Compound & Symmetry & Functional & Remark & Spin-wave stiffness constant D [meV Å²] & Exchange stiffness parameter [pJ/m] \\
\hline
NiRh2O6 & P-31m, no. 162 & r2SCAN & - & 692 & 6.0 \\
V4O9 & Pnma, no. 62 & r2SCAN & - & 352 & 1.9 \\
TlAg2PbF8 & P2/m, no. 10 & r2SCAN & - & 142 & 0.32 \\
double perovskite Sr2MgOsO6 & - & r2SCAN & - & 168 & 1.1 \\
YTiCo4 & F-43m, no. 216 & r2SCAN & - & 740 & 13 \\
VCr4Mn5 & P4/mmm, no. 123 & r2SCAN & may be wrong, to judge by measurements & 6640 & 61 \\
Sr4MgFe3O12 & Im-3m & r2SCAN & - & 366 & 6.7 \\
Ba3Sc2NbO9 & P-3m1, no. 164 & r2SCAN & - & 715 & 1.3 \\
post-perovskite CaRhO3 & - & r2SCAN & - & 195 & 1.4 \\
ScMnFeC2 & I-4m2 & r2SCAN & - & 459 & 9.7 \\
In2Ir2O7 & Fd-3m & r2SCAN & - & 417 & 2.7 \\
Co6NiAs4 & P-6m2 & r2SCAN & - & 621 & 4.4 \\
Sr3TaO6 & C2/m, no. 12 & r2SCAN & - & 587 & 1.5 \\
RbCoFe2Cl8 & P-1, no. 2 & r2SCAN & - & 98 & 0.75 \\
rhenium hexachloride & R-3, no. 148 & r2SCAN & - & 1070 & 2.6 \\
CsReCl6 & R-3, no. 148 & r2SCAN & - & 385 & 1.4 \\
Sr2CaNbO6 & C2/m, no. 12 & r2SCAN & - & 662 & 1.8 \\
ScTaCo4 & F-43m, no. 216 & r2SCAN & - & 341 & 7.4 \\
Ba2GaIrO6 & Fm-3m, no. 225 & r2SCAN & - & 166 & 1.0 \\
Cs3NaCa2F9 & P-3m1, no. 164 & r2SCAN & - & 475 & 0.69 \\
AcMnPtO6 & P312, no. 149 & r2SCAN & - & 479 & 3.2 \\
V3Ru2Rh & P4/mmm, no. 123 & r2SCAN & - & 1140 & 20 \\
V4MnRu3 & P4/mmm, no. 123 & r2SCAN & - & 3810 & 27 \\
Fr2NaCdF6 & Fm-3m, no. 225 & r2SCAN & - & 377 & 0.82 \\
WPd6Ga & P4/mmm & r2SCAN & - & 364 & 0.85 \\
Ti3Mo3Ga2 & R32 & r2SCAN & - & 260 & 0.44 \\
Cu3Ni4ZrO12 & Im-3, no. 204 & r2SCAN & - & 363 & 4.0 \\
Sc5In4 & P6_3/mcm, no. 193 & r2SCAN & - & 257 & 0.48 \\
Ta2MnRh & P4/mmm, no. 123 & r2SCAN & - & 747 & 12 \\
CsAg2CeF8 & I422, no. 97 & r2SCAN & - & 132 & 0.25 \\
K2TlCu2Cl6 & C2/m, no. 12 & r2SCAN & - & 128 & 0.17 \\
RbCr2HfO8 & C2/m, no. 12 & r2SCAN & - & 396 & 0.75 \\